Computed values

KV2S2O [P4/mmm], +0.8% biaxial strain in the (001) plane by DFT (r2SCAN) → density of states N(E) averaged over approximately E_F ± 0.4 eV 0.305 states/eV per atom, maximum local spin moment 1.739 μB, strain energy E_s 1.774 meV atom⁻¹, average in-plane normal stress (+ tensile, − compressive) 1.946 GPa
La1 Mn1 P2 Ru1 [F222] by DFT (PBEsol) → density of states N(E) averaged over approximately E_F ± 0.4 eV 0.602 states/eV per atom
β-Mn-type Mo₃Al₂C, uniaxial [111] strain of -0.8% by SG4 → density of states N(E) averaged over approximately E_F ± 0.4 eV 0.666 states/eV per atom
S11 Se1 Ta4 [Pm], ε_biax = +2% in the (010) plane by DFT (LDA) → density of states N(E) averaged over approximately E_F ± 0.4 eV 0.218 states/eV per atom
Ir1 La2 O5 [I4/m], external pressure of 10 GPa by DFT (r2SCAN) → density of states N(E) averaged over approximately E_F ± 0.4 eV 0.549 states/eV per atom
Re1 S8 W1 Zr2 [P3m1] by DFT (LDA) → density of states N(E) averaged over approximately E_F ± 0.4 eV 0.341 states/eV per atom
AlB2-type MnB2 [P6/mmm] by OFR2 → density of states N(E) averaged over approximately E_F ± 0.4 eV 0.209 states/eV per atom, maximum local spin moment 2.650 μB [experiment: ordered moment 2.6 μB (for Mn, 77 K)]
Fe3 Mn13 [Amm2], ε_biax = +2.4% in the (100) plane by HSE12 → density of states N(E) averaged over approximately E_F ± 0.4 eV 0.316 states/eV per atom, spin polarization near the Fermi level -42.15 %, maximum local spin moment 3.706 μB
O5 Ru1 W1 [C2/c], in the TaWO₅ lattice by DFT (r2SCAN) → density of states N(E) averaged over approximately E_F ± 0.4 eV 0.500 states/eV per atom
Nb2 Re1 S8 Zr1 [P3m1] by v2-sregTM → density of states N(E) averaged over approximately E_F ± 0.4 eV 0.583 states/eV per atom
VGa12 [Im-3] by DFT (LDA) → density of states N(E) averaged over approximately E_F ± 0.4 eV 0.472 states/eV per atom, spin polarization near the Fermi level -1.65 %, maximum local spin moment 0.171 μB
Mo3 Ta4 W1 [C2/m] by DFT (r2SCAN) → density of states N(E) averaged over approximately E_F ± 0.4 eV 0.765 states/eV per atom, E − E(Pmmm ordering) 0.086 meV atom⁻¹
Bi2 Cu2 O4 S1 Se1 Sn1 [Cmcm] by TASK → density of states N(E) averaged over approximately E_F ± 0.4 eV 0.144 states/eV per atom
Al4Zr2C5 [R-3m], -1.5% biaxial strain in the (10-10) plane by DFT (r2SCAN) → density of states N(E) averaged over approximately E_F ± 0.4 eV 0.153 states/eV per atom, strain energy E_s 7.395 meV atom⁻¹, average in-plane normal stress (+ tensile, − compressive) -6.709 GPa
Pb2 S5 Se3 W2 [P3m1], external pressure of 1.5 GPa by hybrid DFT (HSE06) → density of states N(E) averaged over approximately E_F ± 0.4 eV 0.250 states/eV per atom
Fe1 Ir1 Zr2 [P4/mmm], moments aligned in the same direction by SCAN+rVV10 → density of states N(E) averaged over approximately E_F ± 0.4 eV 0.605 states/eV per atom, spin polarization near the Fermi level 17.70 %, maximum local spin moment 1.642 μB